[r²SCAN] orthorhombic Cs5GdO4 (space group Cmc21, #36): volume = 29.6 Å³ per atom
[r²SCAN] trigonal Ag3RhCl6 (space group P-31c, #163): formation energy = -0.73 eV per atom
[r²SCAN] neodymium dititanate pyrochlore(111) surface (remark: may be polar): surface energy = 1.29 J/m²
[r²SCAN] Ra2ScRh3 (space group Immm): formation energy = -0.27 eV per atom